Calculated properties

RPBE//rev-vdW-DF2 gives the α-hydrogen elimination Ru(C2H5)Cp(CO)2* → Ru(CH3CH)Cp(CO)2* + H* over Ru(0001) precovered with 7.5 NH per nm² (cell cross-section 1.59 nm^2) (remark: the layer has a lower arrangement that the search missed; only an estimate, as no saddle converged) an energy of the transition state relative to the gas-phase reactant of 1.96 eV and an energy of the transition state less that on the clean surface, both relative to the gas of 1.84 eV.
r²SCAN predicts that interstitial iron (Fe_i) in hafnium oxide (Pca2_1, no. 29) has a Bader charge of the Fe atom (defect charge +5) of 1.88 e, a Bader charge of the Fe atom (defect charge +4) of 1.70 e, a Bader charge of the Fe atom (defect charge +3) of 1.46 e, a Bader charge of the Fe atom (defect charge +2) of 1.15 e, a Bader charge of the Fe atom (defect charge +1) of 0.90 e and a Bader charge of the Fe atom (defect charge -1) of 0.26 e.
RPBE ΔSCF on r2SCAN+rVV10 geometries predicts that a C atom (bonded to H, C and 2 Co, and to Al of the surface) of intact adsorbed dicobalt hexacarbonyl tert-butylacetylene on bare RuAl(110) (coverage 1.00 per nm²) (remark: not checked against measurements; partly dissociated, with a bond stretched by over 18%; at best metastable, as a reacted form is lower) has a core-level C 1s binding-energy shift (relative to C bonded to H, C and 2 Co in gaseous CCTBA, after adding the adsorbate-free surface's work function) of -1.54 eV.
a mean-field microkinetic model on r2SCAN+rVV10//rev-vdW-DF2 (worse than guessing on published processes) gives thermal ALD of CuAl2 on Al/Cu-terminated θ-CuAl2(101) from Cu(hfac)2, then Al(N(CH3)2)3, then H2 (doses: 10 Pa for 2 s then 100 Pa for 10 s then 100 Pa for 10 s, with 5 s purges, hfac: hexafluoroacetylacetonate) (remark: this model missed its lab check; the precursor already loosens a ligand as it lands; the model has no sink for the precursor's carbon, so any that stays limits growth; saturation is unsure, as dense layers rebuild the surface; growth, with solid C favoured; the co-reactant alone keeps depositing its own metal) a net Al growth per cycle (300 °C) of 0.42 atoms/nm² and a net Cu growth per cycle (300 °C) of 0.26 atoms/nm².